Computed values

According to HSE, the (0001) surface of Fe4CoGa2 (R-3m) (17.4 Å film) has an average DOS within approximately ±0.2 eV of the Fermi level of 0.360 states/eV per atom, a spin polarization near EF of -28.44 % and a maximum local spin moment of 3.228 Bohr magnetons.

According to LDA, the (100) surface of stannite Cu2CdSiTe4 (I-42m) (15.2 Å film) has an electron affinity of 4.75 eV.

According to HISS, IrCs₂OCl₅(001) surface (Cmcm) (8.6-Å-thick slab) has an electron affinity of 4.43 eV.

According to optB88-vdW, the (010) surface of Li5NBr2 (Immm) (6.0 Å film) (remark: doubtful: it includes the strain energy of another functional's geometry) has a surface energy per unit area of 0.48 J/m².